crystal, symmetry, theory, phonon-limited resistivity at 300 K [μΩ cm]
Sc4Ru3In, "P4/mmm, No. 123", PBEsol, 13.5